Q: What does PET-OMAD-S (machine-learned potential) give for KRb₂CsH₄ (Cmmm) (remark: without LO-TO splitting)?
A: The highest phonon wavenumber at q = 0 (without LO–TO splitting) is 699 cm^-1.

Q: What does r2SCAN+SOC give for Ta3Mo (P4/nmm)?
A: The density of states within about 0.2 eV of the Fermi energy is 1.098 states/eV per atom.

Q: What does PBEsol give for Zn₅Pd (P2/m)?
A: The density of states within about 0.4 eV of the Fermi energy is 0.242 states/eV per atom.

Q: What does HSE06 give for MgZn2Se3 (Cm)?
A: The ΔHf is -1.04 eV atom⁻¹.